First-principles data

Task: estimate the DFT-PBEsol result for Al4In2P2As3Sb (space group Cm).
Answer: m_e* 0.10 m_e